First-principles data

Task: estimate the r2SCAN on r2SCAN+rVV10 geometries result for an N atom (in C9H22N3, which has no bond to the surface; bonded to 3 C) of reacted N,N'-diisopropyl-N'',N''-dimethylguanidine (turned into C9H22N3 (with H from the slab, with no bond to the surface)) on (101) face of alpha-cristobalite SiO2 carrying 4.9 hydroxyls per square nanometre as single silanols (coverage 0.61 per nm²) (remark: other products may be lower).
Answer: Bader effective charge of nitrogen in the ground state -1.29 e, Q_Bader of N (final state, incl. core-hole charge) -1.19 e and Bader electrons gained by the adsorbate upon core-hole creation (overestimates the charge transfer) 0.07